DFT results

compound; symmetry; system; functional; result
ScPtAu7; Imm2; -; HSE06; volume 17.4 Å³/atom
Ir2CuAl4; R-3m; -; r2SCAN; "density 9.029 g/cm³; mean distance to the nearest neighbour 2.503 Å; lattice constant a 4.212 Å; lattice constant c 19.97 Å; mean distance from the Ir site to its 11 nearest neighbours 2.651 Å"
Co4PtNi3; C2/m; (100) biaxial strain, ε∥ = -2.25%, ε⊥ = 0; MACE-MPA-0 (machine-learned potential); "energy relative to the unstrained cell 21.65 meV/atom; mean in-plane stress, positive in tension -14.17 GPa"
Zn2HfGeO6; R3; -; PBEsol; electron effective mass 0.31 m_e
germanium carbide; P3m1; at 10 gigapascals; r2SCAN; "lattice constant a 3.177 Å; lattice constant c 13.01 Å; density 6.179 g/cm³; mean distance to the nearest neighbour 1.946 Å; shortest distance from Ge to its first shell of neighbours 1.946 Å; longest distance from Ge to its first shell of neighbours 1.955 Å"
Tl4AsP3S8Se8; C2; -; r2SCAN; computed smallest direct gap 1.205 eV
InAu2SnBi; C2/m; -; MACE-MPA-0 (machine-learned potential); "shear modulus (Hill average) 8.97 GPa; Young's modulus (Hill average) 25.42 GPa; Poisson's ratio (Hill average) 0.417; longitudinal speed of sound in a polycrystal 2.436 km/s; transverse speed of sound in a polycrystal 0.918 km/s; elastic Debye temperature 104.6 K"
Mo15Co; Pm-3m; -; PBEsol; "lattice constant a 6.225 Å; density 10.31 g/cm³; mean distance to the nearest neighbour 2.695 Å; shortest distance from Co to its first shell of neighbours 2.697 Å; longest distance from Co to its first shell of neighbours 2.697 Å"